Calculated properties

According to PET-MAD-S 1.6 (machine-learned potential), Ag2CdSiS3Te (space group #8) (biaxial ε∥ = +0.8%, (001) plane) has an E_strained − E_unstrained of 0.471 meV per atom and an avg. in-plane stress (+ = tension) of 0.409 GPa.
According to PET-MAD-S 1.6 (machine-learned potential), Pb4CdS2Se3 (space group #160) (under 2 GPa) has a volume of 26.1 Å³/atom.